First-principles data

[r²SCAN] Rb2CuCl2F4 in I4/mmm: density-of-states mass of conduction electrons = 3.8 m0, N_C (300 K) = 1.8e+20 cm⁻³, separation between the lowest conduction band and the next one of the same spin = 0.68 eV, m*_DOS,h = 29 m0, effective density of states in the valence band at room temperature = 4e+21 cm⁻³, energy separation to the next valence band of the same spin = 0.89 eV